First-principles data

formula & case & method & remark & intensity-weighted mean harmonic frequency [cm-1] \\
\hline
low-cristobalite SiO$_{2}$(101) (single-silanol coverage: 4.9 nm⁻²) & band of the rock of CH3 bonded to C (mixed with the C-C stretch of CH3 bonded to C; rock of CH2 bonded to C and N; the 2nd highest in wavenumber of 7 such; 6 modes per cell) at the reacting site after the step O-H* + Hf(NEt2)4 → O-Hf(NEt2)3* + HNEt2, 1.6 nm² surface cell & r²SCAN+rVV10 & such values missed their lab check in r2SCAN+rVV10; the product may have lower forms & 1091 \\